Simulation summary

## Ru adatom on Ru(0001), ε_biax = +3%
r2SCAN+rVV10 results
distance to the nearest Ru atom (at the easiest hop's saddle): 2.30 Å
height above the clean surface's outermost atom (at the easiest hop's saddle): 1.63 Å
Bader charge (at the easiest hop's saddle): -0.05 e
magnitude of its Hirshfeld spin moment (at the easiest hop's saddle): 1.36 μB